| formula | case | theory | remark | ω_harm [1/cm] |
|---|---|---|---|---|
| amorphous SiO2 with 4.1 OH/nm² | band of the Si-O stretch of O bonded to Mo and Si (the lower in wavenumber of 2 such; one mode per cell) at the reacting site before the step O-H* + (O)2MoCl3* → (O)3MoCl2* + HCl (earlier: MoCl5 binds at O-H and loses Cl as HCl, then the grafted group loses Cl as HCl to another O-H), lateral cell size 1.5 nm² | PBEsol | such values missed their lab check in r2SCAN+rVV10; one small patch, and a learned potential made the glass; less sure, as it couples to atoms that were held | 813 |
| OH-covered monoclinic HfO2(-111) (2.3 terminal OH nm⁻², 2.3 bridging OH nm⁻²) | band of the C-C stretch of CH2 bonded to C and Si (mixed with the C-C stretch of CH3 bonded to C; rock of CH3 bonded to C; the lower in wavenumber of 2 such; one mode per cell) at the reacting site after the step O-H* + Si(nPr)Cl3 → O-Si(nPr)Cl2* + HCl, lateral cell size 1.3 nm² | rev-vdW-DF2 | such values missed their lab check in r2SCAN+rVV10; the product may have lower forms | 888 |